Calculations on H4MnO2Cl2 [C2/m, #12] with SCAN (remark: not the ground state; doubtful: it includes the strain energy of another functional's geometry) yield a ΔHf of -1.26 eV/atom. When it is measured, the formation enthalpy is -261 kcal/mol (298 K).